compound	case	functional	remark	minimum bond distance r$_{min}$(Si–Ni) [Å]	distance from Si to its farthest bonded Ni neighbor [Å]	Si–Si bond length [Å]	length of the Si-C bond to the adsorbed species [Å]
bare NiSi(010), in the setting Pnma, whose b is the shortest axis	surface Si atom (bonded to 4 Ni and Si, and to C of the adsorbate; 0.1 Å above the adsorbate-free surface's top heavy atom) beside intact adsorbed CF2, coverage 0.89 per nm²	r2SCAN+rVV10	the thin slab distorts; the surface is metastable, as it has a lower form; at best metastable, as a reacted form is lower; a bond of the surface opens	2.30	2.41	2.49	2.00